We ran r²SCAN with independent particles and HSE06's gap on CrAsO4 (space group I41md) (gap: HSE06, wavelength: 589, thickness: 500) and found that its electronic contribution to the relative permittivity at the independent-particle level is 4.56.
When NaLaHf₂O₆ (space group Fm3̄m) is calculated with r²SCAN+rVV10, the crystal density is 7.52 g/cm^3, the energy above the convex hull of competing phases is 139 meV per atom and the energy of cohesion is 7.04 eV/atom.
We ran r2SCAN on LaNi₄C (space group P6/mmm) and found that its net spin moment is 0.0 μ_B/atom.
We ran r²SCANh on Mg₃BN₃ (space group P4/mmm) and found that its computed energy band gap is 1.3 eV.